F-terminated m-HfO$_2$($\bar{1}$11) (18.3 F nm⁻²), top Hf atom (originally bonded to already come out onto the surface, 6.3 Å from its site, and has 6 F) carrying 1 NH2 (the surface has 1 F fewer), for a reconstructed variant of the surface, lateral cell area 1.31 nm²
functional: r²SCAN+rVV10
remark: the surface has many rebuilt forms, and lower ones may exist; the surface is metastable, as it has a lower form
Bader charge of the Hf atom: 2.82 e
total Bader charge of the ligands: -0.57 e
outward displacement of the Hf atom: 0.02 Å
length of the Hf atom's shortest bond to the surface: 2.18 Å
number of the Hf atom's remaining bonds to the surface: 2

HfF4(100), top Hf atom (originally bonded to 6 F) carrying 4 Cl (the surface has 4 F fewer), 1.52 nm² cell
functional: r²SCAN+rVV10
remark: a state may be metastable
Bader charge of the Hf atom: 2.66 e
total Bader charge of the ligands: -2.47 e
outward displacement of the Hf atom: 0.14 Å
length of the Hf atom's shortest bond to the surface: 2.06 Å
number of the Hf atom's remaining bonds to the surface: 3